{"compound": "rhombohedral ZrCo3B2", "space_group": "R-3m, No. 166", "system": "niobium-for-zirconium substitution (site 1 of 2), sublattice concentration 1/6", "method": "hybrid DFT (HSE06)", "density of states within about 0.4 eV of the Fermi energy [states/eV per atom]": 0.303}
{"compound": "tetragonal La2Rh3CuGa4", "space_group": "P-4m2, No. 115", "system": "indium-for-gallium substitution (site 2 of 3), sublattice concentration 1/16", "method": "DFT (r2SCAN)", "density of states within about 0.4 eV of the Fermi energy [states/eV per atom]": 0.652}
{"compound": "tetragonal HfPtPd2", "space_group": "P4/mmm, No. 123", "system": "copper-for-palladium substitution, with 12.5% copper", "method": "DFT (r2SCAN)", "density of states within about 0.4 eV of the Fermi energy [states/eV per atom]": 0.601}
{"compound": "tetragonal PtAu2Zn", "space_group": "P4mm, No. 99", "system": "aluminum-for-zinc substitution, with 25% aluminum", "method": "DFT (r2SCAN)", "density of states within about 0.4 eV of the Fermi energy [states/eV per atom]": 0.279}
{"compound": "tetragonal AuCu2AlS4", "space_group": "I-42m, No. 121", "method": "DFT (PBEsol)", "density of states within about 0.4 eV of the Fermi energy [states/eV per atom]": 0.585}
{"compound": "Y2PtSi", "space_group": "Amm2", "method": "HISS", "density of states within about 0.4 eV of the Fermi energy [states/eV per atom]": 0.456}
{"compound": "rhombohedral ZnNbF6", "space_group": "R-3, No. 148", "system": "neutral vacant niobium site, 32 atoms per supercell", "method": "hybrid DFT (HSE06)", "remark": "doubtful: the run may have ended in a false, metastable or unconverged electronic or spin state", "density of states within about 0.4 eV of the Fermi energy [states/eV per atom]": 0.567}
{"compound": "tetragonal La2Pt2In", "space_group": "P4/mbm, No. 127", "method": "hybrid DFT (HSE06)", "density of states within about 0.4 eV of the Fermi energy [states/eV per atom]": 0.501}
{"compound": "Sc2RhIn8", "space_group": "P4/mmm", "system": "neutral In vacancy (site 1 of 3), 33-atom cell", "method": "hybrid DFT (HSE06)", "density of states within about 0.4 eV of the Fermi energy [states/eV per atom]": 0.311}
{"compound": "Zr3RhCu2Al3", "space_group": "P31m", "method": "hybrid DFT (HSE06)", "density of states within about 0.4 eV of the Fermi energy [states/eV per atom]": 0.602}
{"compound": "tetragonal Ca2Pt4AgGa3", "space_group": "P-4m2, No. 115", "method": "hybrid DFT (HSE06)", "density of states within about 0.4 eV of the Fermi energy [states/eV per atom]": 0.305}
{"compound": "tetragonal Hf2Nb2In", "space_group": "I4/mmm, No. 139", "method": "hybrid DFT (HSE06)", "density of states within about 0.4 eV of the Fermi energy [states/eV per atom]": 0.719}